Simulation summary

- Na4HgP2 in R-3m, Si atom occupying a P lattice site (Si(P)), on 1 of 8 sublattice sites: AM05 (remark: doubtful: the moment doesn't fit the electron count, so bands are partly filled on this k-mesh) net spin moment of the cell 0.778 μB, largest spin moment on one atom 0.345 μB
- MoVS2Te2 in P3m1, neutral Te-on-Mo antisite, 24-atom cell: PBE+D3(BJ) density of states within about 0.4 eV of the Fermi level 0.493 states/eV per atom, spin polarisation near the Fermi level -16.46 %, net spin moment of the cell 2.841 μB, largest spin moment on one atom 0.644 μB